Calculated properties

- Fe2NiTe2 (No. 72), nanosheet, 1 layer: BEEF-vdW (remark: doubtful: it includes the strain energy of another functional's geometry) E_form 0.0 eV atom⁻¹
- Ag3GeTe4 (No. 31): hybrid DFT (HSE06) (remark: doubtful: it includes the strain energy of another functional's geometry) E_form -0.1 eV atom⁻¹
- Mg2HfO4 (No. 12): hybrid DFT (HSE06) E_form -3.1 eV atom⁻¹
- Sr2P (R-3m): DFT (PBEsol) E_form -0.9 eV atom⁻¹
- ordered Mo0.5W0.5Se3 (No. 38): hybrid DFT (HSE06) (remark: doubtful: it includes the strain energy of another functional's geometry) E_form 0.0 eV atom⁻¹
- HfVSe4 (No. 11): r²SCAN+D3(BJ) E_form -1.2 eV atom⁻¹
- LaAgSeSO8 (No. 156): DFT (r2SCAN) E_form -1.7 eV atom⁻¹
- Hf2MoPtSi2 (No. 26): SCAN+rVV10 (remark: doubtful: it includes the strain energy of another functional's geometry) E_form -0.9 eV atom⁻¹